| compound | system | method | remark | lower bound of log₁₀(r_A/r_B) with A = H-terminated Si(110) and B = SiOCH at 250 °C | lower bound of log₁₀(r_A/r_B) with A = H-terminated Si(110) and B = SiOCH at 350 °C | upper estimate of the decadic logarithm of the uptake-rate ratio of H-terminated Si(110) to SiOCH at 250 °C | upper estimate of the decadic logarithm of the uptake-rate ratio of H-terminated Si(110) to SiOCH at 350 °C |
|---|---|---|---|---|---|---|---|
| Si(110), with one H on each top Si atom versus methylated amorphous SiO2 (a model of SiOCH), with 2.8 Si-CH3 and 1.4 OH per nm² | initial uptake of tricarbonyl(2,3-dimethylbutadiene)ruthenium with no inhibitor, precursor at 10 Pa | transition-state theory on optB88-vdW//r²SCAN+rVV10 (no better than guessing on published processes) | r2SCAN+rVV10 missed its lab check on sticking probabilities; first steps on ideal surfaces, not a film's selectivity; one patch of a glass that a learned potential made; the limits are for a further step that takes 1 s or no time; the slab may have a lower form; this approach missed its lab check on selectivity; uptake on SiOCH may be too low | -4.1 | -3.1 | -2.3 | -0.6 |